crystal, theory, remark, "standard deviation of the easiest single hop's barrier height over sites, for H hopping from metal to metal in charge state -1 [eV]"
hydrogen interstitial (H_i) in a-InGaZnO4 quenched at a rate of 3 K/ps, DFT-r2SCAN, a learned potential made the glass; not checked against measurements; in r2SCAN it would probably ionise first at some sites, 0.36